Simulation summary

Crystal & Space group & Case & Functional & Remark & Result & lab value \\
\hline
B3 AlAs & - & - & PBE+D3(BJ) & - & mean electron effective mass 0.32 m_e & electron mass 0.71 m_e (low temperature) \\
ZrTiSe$_2$S$_2$ & P3m1, trigonal & 4 + 4 superlattice & PBE+D3(BJ) & - & density 4.734 g/cm³; mean distance to the nearest neighbour 2.552 Å; lattice constant a 3.556 Å; lattice constant c 23.13 Å; mean distance from S to its 3 nearest neighbours 2.499 Å; mean distance from Se to its 3 nearest neighbours 2.606 Å & - \\
Zn2PBr & - & sheet, two layers, parallel, Br over Zn & PBE+D3(BJ) & - & lattice constant a 3.980 Å; mean distance to the nearest neighbour 2.363 Å; height between the outermost atoms 10.44 Å; spacing of the two layers' centres 6.814 Å & - \\
cobalt bromide (CoBr$_2$) & - & 2D form, two layers, parallel, Br over a deeper Br & vdW-DF2 & - & net magnetic moment 1.00 μB/atom & - \\
CdSiSeTe$_2$ & - & 2D form, two layers, turned 180°, Te over Te & rev-vdW-DF2 & doubtful & density of states within about 0.2 eV of the Fermi level 0.377 states/eV per atom & - \\
rubidium potassium chloride (RbKCl$_2$) & P4/mmm, tetragonal & 1 + 1 superlattice & PBE & - & calculated band gap 4.81 eV & - \\
cobalt nickel telluride (CoNiTe$_4$) & P-3m1, trigonal & 2 + 2 superlattice & AM05 & - & density of states within about 0.4 eV of the Fermi level 0.633 states/eV per atom & - \\
lithium magnesium bismuth arsenide (Li$_2$Mg$_2$BiAs) & P2$_1$/m, monoclinic & 4 + 4 superlattice & PBEsol & - & density of states within about 0.4 eV of the Fermi level 0.132 states/eV per atom & - \\